compound	case	functional	remark	result
hydroxylated wurtzite ZnO(0001) with a bridging OH density of 5.6 × 10¹⁴ cm⁻²	surface Zn atom (bonded to 3 O; 1.5 Å below the adsorbate-free surface's top heavy atom) beside reacted AlMe3 (split into C2H6Al (on O) and CH3 (on Zn)), surface coverage 0.92 nm⁻²	HSE06 ΔSCF on r²SCAN+rVV10 geometries	its lab check passed, but had no case like this; the slab has an unscreened polarization field; the slab's own field lowers the top's lines by roughly 0.2 eV against the substrate's; other products may be lower	Zn 2p3/2 BE shift from the substrate signal 0.68 eV
clean amorphous InGaZnO4 surface	surface Zn atom (bonded to 3 O, and to N of the adsorbate; 1.0 Å below the adsorbate-free surface's top heavy atom) beside the adsorbed product of the step Hf(NMe2)3* → Hf(NMe2)2* + NMe2* (earlier: Hf(NMe2)4 dissociates at its bond to NMe2), surface coverage 0.86 nm⁻²	HSE06 ΔSCF on r²SCAN+rVV10 geometries	its lab check passed, but had no case like this; one small patch, and a learned potential made the glass; the product may have lower forms	Zn 2p3/2 BE shift from the substrate signal 0.37 eV
pristine Si0.5Ge0.5(100) with buckled dimers in a p(2×2) arrangement	Zn atom (bonded to 2 C, and to Ge of the surface) of intact adsorbed ZnEt2, surface coverage 0.82 nm⁻²	HSE06 ΔSCF on r²SCAN+rVV10 geometries	not checked against measurements; one random arrangement of the alloy; at best metastable, as a reacted form is lower	Zn 2p3/2 core-level binding-energy shift relative to Zn with 2 C neighbours in gaseous DEZ -2.16 eV
clean Cu(110) surface	Zn atom (in C2H5Zn; bonded to C, and to 5 Cu of the surface) of the adsorbed product of the step ZnEt2 → ZnEt* + Et*, surface coverage 0.93 nm⁻²	RPBE ΔSCF on r²SCAN+rVV10 geometries	not checked against measurements; the product may have lower forms	work-function-corrected Zn 2p3/2 core-level shift relative to Zn bonded to 2 C in gaseous ZnEt2 (adsorbate-free surface Φ added) -2.93 eV
pristine TiN(100)	Zn atom (in C2H5Zn; bonded to C, and to 2 Ti of the surface) of the adsorbed product of the step ZnEt2 → ZnEt* + Et*, surface coverage 0.86 nm⁻²	PBEsol ΔSCF on r²SCAN+rVV10 geometries	not checked against measurements; the product may have lower forms	work-function-corrected Zn 2p3/2 core-level shift relative to Zn bonded to 2 C in gaseous ZnEt2 (adsorbate-free surface Φ added) -4.12 eV
hydroxylated m-HfO2(-111) termination (per nm²: 2.3 terminal OH, 2.3 μ-OH, 2.3 H2O)	Zn atom (in C2H5Zn; bonded to C, and to 3 O of the surface) of the adsorbed product of the step O-H* + ZnEt2 → O-ZnEt* + C2H6, surface coverage 0.76 nm⁻²	r²SCAN ΔSCF on r²SCAN+rVV10 geometries	not checked against measurements; the product may have lower forms	Zn 2p3/2 core-level binding-energy shift relative to Zn with 2 C neighbours in gaseous DEZ -2.21 eV; initial-state part of the Zn 2p3/2 shift (relative to Zn bonded to 2 C in gaseous ZnEt2) -1.28 eV; final-state (screening) part of the Zn 2p3/2 shift (relative to Zn bonded to 2 C in gaseous ZnEt2) -0.93 eV
zinc-blende ZnS(110), with one H2S for each top Zn, a third of them split into SH and H	surface Zn atom (bonded to 3 S, and to O of the adsorbate; 2.2 Å below the adsorbate-free surface's top heavy atom) beside reacted O3 (split into HO2 (with H from the slab, on S) and HOS (with SH from the slab, on Zn)), coverage 0.82 per nm²	PBEsol ΔSCF on r²SCAN+rVV10 geometries	its lab check passed, but had no case like this; the surface is metastable, as it has a lower form; other products may be lower	Zn 2p3/2 BE shift from the substrate signal 0.36 eV